TPSS predicts that La4B2N5 in C2/m, monoclinic has a density of electronic states g(E) within roughly 0.4 eV on either side of the Fermi level of 0.137 states/eV per atom.